Calculated properties

[RPA@r2SCAN] KCaIrH6 (space group F-43m): enthalpy of formation = -0.51 eV atom⁻¹
[HSE06 hybrid DFT] BaRh2GeAs (space group I4mm), (001)-plane biaxial strain: -1.5%: calculated electronic band gap = 0.00 eV